First-principles data

With PET-OMat-S (machine-learned potential), we obtain for ordered Ta0.5Nb0.5C in No. 187 a lowest q = 0 optical phonon frequency ν_opt (minus sign if imaginary) of 123.9 1/cm.
Calculations on Fe3CoB2 in Fmm2 with PET-OMat-S (machine-learned potential) yield a lowest q = 0 optical phonon frequency ν_opt (minus sign if imaginary) of 136.8 1/cm.
Calculations on Al5AsSb4 in R3m with GGA-PBEsol yield a lowest q = 0 optical phonon frequency ν_opt (minus sign if imaginary) of 37.27 1/cm.
Calculations on HfZr2CN2 in No. 164 with GGA-PBEsol yield a lowest q = 0 optical phonon frequency ν_opt (minus sign if imaginary) of 114.8 1/cm.
With PET-OMat-S (machine-learned potential), we obtain for TiCrN2 in No. 123 a lowest q = 0 optical phonon frequency ν_opt (minus sign if imaginary) of 82.70 1/cm.
Calculations on WSiC2 in P3m1 with GGA-PBE yield a lowest q = 0 optical phonon frequency ν_opt (minus sign if imaginary) of 150.2 1/cm.
Calculations on ordered Cd0.5Zn0.5Cl2 in No. 12 with PET-OMat-S+D3(BJ) (machine-learned potential) yield a lowest q = 0 optical phonon frequency ν_opt (minus sign if imaginary) of 55.31 1/cm.
With rev-vdW-DF2, we obtain for TiSnSe4 in No. 12 a lowest q = 0 optical phonon frequency ν_opt (minus sign if imaginary) of 40.04 1/cm.
Calculations on ordered AlP0.5As0.5 in No. 160 with PET-OMAD-S (machine-learned potential) yield a lowest q = 0 optical phonon frequency ν_opt (minus sign if imaginary) of 56.74 1/cm.
With GGA-PBEsol, we obtain for ordered Hg0.5Zn0.5Se in No. 156 a lowest q = 0 optical phonon frequency ν_opt (minus sign if imaginary) of 29.20 1/cm.
With EAM (force field), we obtain for Co3Au in No. 221 a lowest q = 0 optical phonon frequency ν_opt (minus sign if imaginary) of 137.1 1/cm.
Calculations on Se2SiO6 in No. 14 with DFT-LDA yield a lowest q = 0 optical phonon frequency ν_opt (minus sign if imaginary) of 85.19 1/cm.
With GGA-PBE, we obtain for MnCoAlSi in F-43m a lowest q = 0 optical phonon frequency ν_opt (minus sign if imaginary) of 244.4 1/cm.
With GGA-PBE, we obtain for InAlS3 in R3c a lowest q = 0 optical phonon frequency ν_opt (minus sign if imaginary) of 83.04 1/cm.
Calculations on In2Al3As4Sb in R3m with PET-MAD-S 1.6 (machine-learned potential) yield a lowest q = 0 optical phonon frequency ν_opt (minus sign if imaginary) of 34.33 1/cm.
Calculations on Si9C in No. 160 with Tersoff (force field) yield a lowest q = 0 optical phonon frequency ν_opt (minus sign if imaginary) of 92.84 1/cm.